ordered Ta0.5Nb0.5W3 in P4/mmm, neutral tantalum-on-niobium antisite (Ta_Nb), 32-atom simulation cell, with respect to the elemental phases; PBEsol; formation energy: -0.09 eV